Q: What does GGA-PBE give for the (11-20) surface of Co2Pd (P-3m1) (3.9 Å film)?
A: The mean distance to the nearest neighbour is 2.406 Å, the distance between the film's outermost nuclei is 2.782 Å and the shortest distance between two atoms is 2.246 Å.

Q: What does GGA-PBEsol give for a neutral P interstitial in Al4P3As (Pm) (32-atom cell)?
A: The largest shift of a host atom is 1.135 Å.

Task: estimate the GGA-PBE result for the (100) surface of PVO4 (I-4) (7.9 Å film).
Answer: ionization energy 6.73 eV

Q: What does SevenNet-0 (machine-learned potential) give for Ti3Co2NiSiGe2 (Pm)?
A: The volume is 13.6 Å³/atom.

Q: What does PBE+D3(BJ) give for the (11-20) surface of CaCdAsBr (P-6m2) (9.6 Å film)?
A: The surface energy is 0.19 J/m2.

Task: estimate the r2SCAN meta-GGA result for the (110) surface plane of ZnSnSb₂ (#122) (8.9 Å thick layer) (remark: doubtful: it includes the strain energy of another functional's geometry).
Answer: surface energy 0.54 J/m2

Q: What does DFT-LDA give for the (101̄0) surface plane of NiAs-type CrSb (10.3 Å thick layer) (remark: doubtful: it includes the strain energy of another functional's geometry)?
A: The surface energy is 1.27 J/m2.

Q: What does rVV10 give for Sn2Pb2Ge4SeS7 (Cm)?
A: The mean distance from Se to its nearest neighbour is 2.548 Å and the mean distance from S to its nearest neighbour is 2.484 Å.

Task: estimate the r2SCAN meta-GGA result for the (110) surface plane of B2 RuSi (12.3 Å thick layer).
Answer: density of states within about 0.2 eV of the Fermi level 0.272 states/eV per atom

Q: What does GGA-PBE give for Al substituting for Zn in Zn2SSe (P-4m2) (under +0.5% of biaxial strain in the (001) plane, 12.5% Al)?
A: The lattice constant a is 3.974 Å, the lattice constant c is 5.651 Å, the mean distance from the doped site to its 4 nearest neighbours is 2.405 Å and the change in volume per atom is 1.702 %.

Task: estimate the PBE0@PBE result for the (001) surface plane of Ta₃N₅ (#63) (10.3 Å thick layer).
Answer: calculated smallest direct gap 3.216 eV

Q: What does PET-OMat-S (machine-learned potential) give for a neutral B interstitial in AlB2-type MnB2 (P6/mmm) (24-atom cell, B-rich)?
A: The defect formation energy is 3.66 eV.

Task: estimate the r2SCAN meta-GGA result for the (112̄0) surface plane of ordered In₀.₅Al₀.₅N (#156) (5.0 Å thick layer).
Answer: ionization energy 5.27 eV

Task: estimate the PET-OMat-S (machine-learned potential) result for a vanadium dopant on a Mo site in C15 ZrMo₂ (1 of 16 replaced).
Answer: substitution energy -0.03 eV

Task: estimate the LAK result for a 2D slab of InSb₃Se₃TeS₂ (remark: doubtful).
Answer: electron affinity 4.41 eV

Q: What does GGA-PBEsol give for a slab cut parallel to the (001) plane of MoFe₂B₄ (roughly 12 angstroms thick)?
A: The lattice constant a is 2.960 Å, the lattice constant b is 3.059 Å, the mean distance to the nearest neighbour is 1.933 Å and the height between the outermost atoms is 10.79 Å.

Task: estimate the PBE+D3(BJ) result for ordered Zr₀.₅Ti₀.₅S₂ (#164).
Answer: lattice constant a 3.509 Å and lattice constant c 11.19 Å

Q: What does rev-vdW-DF2 give for a Vac_Nb⁰ center in FeNbSe₄ (#187) (24 atoms per supercell, pure elements as reference)?
A: The defect formation energy is 4.11 eV.

Q: What does WC give for a Vac_P⁰ center in In₃NPSb (#156) (24 atoms per supercell, pure elements as reference) (remark: doubtful: it includes the strain energy of another functional's geometry)?
A: The defect formation energy is 1.12 eV.

Q: What does r2SCAN meta-GGA give for C₃Si₃N₈ (#6)?
A: The density is 3.313 g/cm³, the mean distance to the nearest neighbour is 1.547 Å, the lattice constant a is 6.965 Å, the lattice constant b is 2.711 Å, the lattice constant c is 7.050 Å and the β of the conventional cell is 118.9 °.

Task: estimate the MACE-MPA-0 (machine-learned potential) result for YNbO₄ (#13).
Answer: energy of formation -3.27 eV/atom

Task: estimate the HSEsol result for a La_Fe⁰ center in SrLaFe₂O₆ (#155) (supercell of 40 atoms).
Answer: net spin moment of the cell 25 μB and largest spin moment on one atom 3.766 μB

Q: What does PET-OMat-S+D3(BJ) (machine-learned potential) give for a Vac_Ga⁰ center in hexagonal GaP (-1.5% biaxial (0001) strain, 36-atom supercell, P-rich conditions)?
A: The defect formation energy is 3.49 eV.

Task: estimate the HSEsol result for CuNi2I6 (C2/m) (remark: not the ground state).
Answer: net moment 0.41 μB/atom